{"formula": "BaO9Sn3Sr2", "sg": "#123", "case": "(001) biaxial strain, ε = +1.5%", "xc": "MACE-MPA-0 (machine-learned potential)", "volume [Å³/atom]": 14.4}
{"formula": "Bi3Ca2Mg4Sb", "sg": "#8", "xc": "DFT (PBE)", "calculated smallest direct gap [eV]": 0.691}